DFT results

Formula & Symmetry & Theory & Bulk modulus B0 [GPa] \\
\hline
Y3AgIn2 & P4/mmm & r²SCAN & 65 \\
Cr3O4 & I41/amd & r2SCAN+U & 171 \\
EuTl2 & P63/mmc & r²SCAN & 37 \\
Nb2CoGa3 & P63/mmc & r²SCAN & 173 \\
BaCaSn & P4/nmm & r²SCAN & 28 \\
Ca2LaAgSe4 & P2/m & r2SCAN+rVV10 & 57 \\
Li2AgPb & F-43m & r²SCAN & 45 \\
BaLaAuS3 & Cmcm & r2SCAN+rVV10 & 55 \\
Mg2PdPt5 & Pbam & r²SCAN & 193 \\
Hf4RuCu & P4/mmm & r²SCAN & 141 \\
Sr2CuGeSi2 & Fmmm & r²SCAN & 64 \\
Ba3HfF10 & Cmcm & r²SCAN & 65 \\
In2WO6 & P42/mnm & r²SCAN & 196 \\
La2Pd3ZnAl4 & P-4m2 & r²SCAN & 97 \\
LiBS2O8 & Pc & r²SCAN & 34 \\
KTlRuF6 & I-4m2 & r²SCAN & 22 \\
Ca3Ni6Zn2 & Im-3m & r²SCAN & 87 \\
Ti3Nb3Si4 & Amm2 & r²SCAN & 182 \\
CaLaAuSn & F-43m & r²SCAN & 56 \\
PtGaSn & F-43m & r²SCAN & 118 \\
TmMgSn & I4/mmm & r²SCAN & 64 \\
Ca3Hg & Pnma & r²SCAN & 25 \\
Y2NbRuSi2 & P-4m2 & r²SCAN & 110 \\
Mn3Ni12Si & P4/mmm & r²SCAN & 197 \\